| compound | case | functional | remark | maximum recoil energy of any Ti target atom [eV] | maximum recoil energy of any N target atom [eV] |
|---|---|---|---|---|---|
| pristine (100) facet of TiN | one impact of a neutral 5 eV O atom, 0 K slab, normal-incidence trajectory whose line lies 1.08 Å from N at the top and 1.12 Å from Ti 0.2 Å under the top | r²SCAN molecular dynamics | the total energy wasn't well conserved; one trajectory, not a mean | 1.95 | 1.75 |